First-principles data

Formula  Case  Functional  Calculated Eg (direct) [eV]  measured
α-beryllium oxide  under uniaxial strain of +3% in the [0001] direction  GW (G0W0@PBE)  9.981  unstrained BeO (P63mc): band gap 10.5 eV